Q: What does ωB97M-V//ωB97X-D3(BJ) give for the reaction HCOF(g) + e⁻ → FCO⁺(g) + H⁻(g) + e⁻ (remark: not checked against measurements)?
A: The thermochemical onset at 0 K is 12.85 eV.

Q: What does DD-RSH-CAM give for a substitutional B impurity at the C site in orthorhombic silicon carbodiimide nitride (space group Aea2) (remark: a lower state may be missing; this method missed its lab check on levels)?
A: The photoluminescence linewidth at 300 K for recombination of a conduction-band electron with the defect in charge state 0 is 0.69 eV.